formula, symmetry, system, theory, remark, result
tetragonal CsAuC₂, P4/mmm, "(110)-oriented surface, 16.7 Å film", TASK, -, ionization potential 4.33 eV
Zn6TeS5, P31m, -, DFT (LDA), doubtful: it includes the strain energy of another functional's geometry, energy of mixing from ZnTe and ZnS in the P63mc structure 25.90 meV/atom
hexagonal Ti₄InBiN₂, P-6m2, "(11-20)-oriented surface, 4.8 Å film", PET-OMAD-S (machine-learned potential), -, surface energy 1.55 J/m²
orthorhombic MoCl₃Br, Immm, -, DFT-HSE06, -, calculated band gap 0.97 eV
pyrite lithium superoxide, -, "(001)-oriented surface, 7.2 Å film", DFT-r2SCAN, -, work function 5.69 eV
Fe3Ga2, R-3m, "(10-11) surface, 13.5 Å film", DFT-r2SCAN, -, net magnetic moment 1.49 μB per atom
monoclinic In₃Ga₅P₂As₆, C2, "neutral Ga-site vacancy (VGa) (site 4 of 4), 32-atom cell, from the pure elements", DFT-r2SCAN, -, formation energy 3.74 eV
trigonal HfSn₂Se₆, P-31m, "2D sheet, 3 layers", HSE06+D3, doubtful: two programs disagree under rev-vdW-DF2, cleavage energy 0.22 J/m²
tetragonal Y₃Fe₂B₂N₃, I4/mmm, "(100)-oriented surface, 6.8 Å film", vdW-DF2, -, density of states within about 0.2 eV of the Fermi level 0.512 states/eV per atom; spin polarisation near the Fermi level -28.20 %; largest spin moment on one atom 1.915 μB
monoclinic CoP₂O₇, C2, "neutral O-site vacancy (VO) (site 1 of 4), 30-atom cell", DFT-r2SCAN, -, mean outward shift of the defect site's first shell of neighbours 1.005 Å; largest shift of a host atom 1.056 Å
La₂Rh₂Pd, -, "(100)-cut slab, about 9 Å thick (on the ordered crystal's own axes), with Lu for the outermost La", DFT-r2SCAN, -, calculated band gap 0.00 eV
rhombohedral CrNbCN, R3m, -, DFT-PBEsol, -, lattice constant a 3.059 Å; lattice constant c 14.39 Å; density 7.302 g/cm³; mean distance to the nearest neighbour 2.082 Å; shortest distance between two atoms 1.993 Å
orthorhombic Ba₅In₂Sn, Fmmm, "Si incorporated on the Sn sublattice (SiSn), 1 in 4", DFT-r2SCAN, -, density of states within about 0.4 eV of the Fermi level 0.938 states/eV per atom
monoclinic K₂Li₃Br₅, C2/m, "(010)-oriented surface, 6.3 Å film", DFT-PBEsol, -, surface energy 0.24 J/m²
CsRbSb2S4, C2, -, DFT-HSE06, -, calculated smallest direct gap 2.648 eV
monoclinic WMo₃Se₆Te₂, Pm, "neutral Se-site vacancy (VSe) (site 4 of 6), 24-atom cell, from the pure elements", rVV10, -, formation energy 3.04 eV